We ran r2SCAN+rVV10 on C16H12Cl2HgN4O2 (space group P-1) and found that its field gradient Vzz (Hg) is -45.6 ×10²¹ V/m², its field gradient's asymmetry (Hg) is 0.26, its quadrupole coupling size (Hg) is 427 MHz and its highest NQR line (Hg) is 216 MHz.

When the cubic germanium telluride (110)/silver copper sulfide (010) interface is calculated with r2SCAN+rVV10 with HSE06 band edges (remark: this method missed its lab check), the valence offset (film less substrate) is 0.68 eV and the conduction offset (film less substrate) is -0.19 eV.

We ran r2SCAN with spin–orbit coupling on YFe6Co6 (space group Immm) and found that its magnetic anisotropy constant is 0.038 MJ/m³ and its magnetic anisotropy energy is 0.0032 meV per magnetic atom.

When ScTa4Ru5 (space group P4/mmm) is calculated with r²SCAN, the universal anisotropy index is 0.78.

We ran r2SCAN+rVV10 with HSE06 band edges on the silver aluminum telluride (101)/bismuth oxytelluride (101) interface and found that its conduction offset (film less substrate) is 2.04 eV.

When the 197Au Mössbauer spectrum of ScAuGeS3 (space group Cmcm) is calculated with r²SCAN, the quadrupole splitting (Au) is -4.40 mm/s, the field gradient Vzz (Au) is -41.4 ×10²¹ V/m² and the field gradient's asymmetry (Au) is 0.11.

We ran r2SCAN with HSE06 band edges on an interstitial Ru atom (Ru(i)) in monoclinic zirconium(IV) oxide (in the growth that favours it most) (remark: further charges may be stable) and found that its formation energy with Fermi level at valence band top (charge +1) is 1.04 eV.

We ran r2SCAN+U on FeAuO3 (iron gold oxide) (space group C2/m) and found that its field gradient Vzz (Au) is -5.85 ×10²¹ V/m², its field gradient's asymmetry (Au) is 0.60, its quadrupole coupling size (Au) is 77.4 MHz and its highest NQR line (Au) is 40.9 MHz.

We ran r²SCAN on the 193Ir Mössbauer spectrum of Sc2Rh4Ir2B (scandium rhodium iridium boride) (space group I4/mmm) and found that its quadrupole splitting (Ir) is -2.47 mm/s, its field gradient Vzz (Ir) is -16.0 ×10²¹ V/m² and its field gradient's asymmetry (Ir) is 0.00.

We ran HSE06 with spin–orbit coupling on holes in alpha-P3N5 (space group C2/c) and found that its Seebeck coefficient at 900 K (doping 1e+18 per cm³) is 672 μV/K, its Seebeck coefficient at 900 K (doping 1e+19 per cm³) is 474 μV/K and its Seebeck coefficient at 900 K (doping 1e+20 per cm³) is 283 μV/K.

When the 197Au Mössbauer spectrum of Ta14AuS2 (tantalum gold sulfide) (space group R-3) is calculated with r²SCAN, the quadrupole splitting (Au) is 0.89 mm/s, the field gradient Vzz (Au) is 8.40 ×10²¹ V/m² and the field gradient's asymmetry (Au) is 0.00.

When CuScZrS4 (copper scandium zirconium sulfide) (space group Imma) is calculated with r²SCAN, the vibrational free energy (298 K) is -2 meV/atom.

We ran r²SCAN on SrCaCr2O8 (space group I-4m2) (at 300 K) and found that its four phonon percent of heat carrying phonons scattering is 16 and its tunnelling percent of conductivity is 11.

When intermetallic Fe2Co2Al7 (space group C2/m) is calculated with r2SCAN with spin–orbit coupling, the magnetic anisotropy constant is 0.20 MJ/m³, the magnetic anisotropy energy is 0.046 meV per magnetic atom, the magnetic anisotropy field is 1.2 T, the magnetic hardness parameter is 1.23 and the bound on the energy product is 34 kJ/m³.

When the Bi-Pt pair (BiSi–PtSi) in diamond cubic elemental silicon is calculated with HSE, the transition level above valence band (0/-1) is 0.86 eV and the transition level below conduction band (0/-1) is 0.29 eV.

We ran r2SCAN with spin–orbit coupling on intermetallic NbMoCo6 (space group Pmm2) and found that its orbital moments (spins along a, Mo) is 0.002 μB and its orbital moments (spins along b, Mo) is 0.001 μB.

We ran r²SCAN on VMnIrZn (space group F-43m) and found that its universal anisotropy index is 14.

When Sc2FePt3Si4 (scandium iron platinum silicide) (space group P-4m2) is calculated with r²SCAN, the field gradient's asymmetry (Fe) is 0.38.

We ran r²SCAN on SrCu3P2 (space group C2/m) and found that its hydrostatic bulk modulus is 70.7 GPa and its universal anisotropy index is 0.40.

We ran r2SCAN with spin–orbit coupling on holes in Au2HfTe3 (gold hafnium telluride) (space group C2/m) (remark: The undoped crystal's own electrons and holes change the coefficient by 10 μV/K or more up to 10¹⁹ per cm³ at 600 K and up to 10²⁰ at 900 K, and the second set's often at heavier doping and lower temperature too. Those values, of which some even have their sign reversed, hang on the gap, and on giving electrons and holes the same relaxation time. r2SCAN usually makes a gap too narrow. HSE06 gives these bands a gap of 0.71 eV) and found that its Seebeck coefficient at 900 K (doping 1e+19 per cm³) is 25 μV/K.

We ran r²SCAN on MgAg2GeO4 (space group I-4) and found that its rms displacement at 298 K (O, c) is 0.131 Å and its rms displacement at 298 K (O, perpendicular to c) is 0.118 Å.

When intermetallic Mn3Pd3Au2 (space group Cmmm) is calculated with r2SCAN with spin–orbit coupling, the magnetic anisotropy constant is 0.20 MJ/m³, the magnetic anisotropy energy is 0.050 meV per magnetic atom, the magnetic anisotropy field is 1.0 T, the magnetic hardness parameter is 1.05 and the bound on the energy product is 44 kJ/m³.

We ran r2SCAN with HSE06 band edges on Ba on Rb's site in RbBe2P3O10 (space group C2/c) (in the growth that favours it most) and found that its formation energy with Fermi level in mid gap is 0.38 eV.

We ran r2SCAN+rVV10 on Ba5Sb2P (space group Pnma) and found that its volume is 39.8 Å³/atom.